Computed values

## In-Ga-Zn oxide (amorphous, 3:1:1 metal atomic ratio), In atom (bonded to 6 O; 3.61 Å from the defect) at interstitial H (charge -1; as H on metal; nearest metals Zn at 1.7 Å, In at 1.9 Å, Zn at 2.3 Å, In at 2.7 Å and In at 3.3 Å)
DFT-r2SCAN results
remark: such values missed their lab check, which had only other elements; a learned potential made the glass; usually not the lowest form at this charge; includes a lasting rearrangement of the glass
quadrupole coupling C_Q of ¹¹⁵In: 113 MHz
field-gradient asymmetry η: 0.28

## CH3CHCHC/TiSi(210) adsorption system (Si-terminated surface, crystal axes chosen so that b < c < a)
optB88-vdW//rev-vdW-DF2 results
remark: the same calculation in rev-vdW-DF2 missed its lab check
formation energy (against CH4(g) and H2(g)): 3.41 eV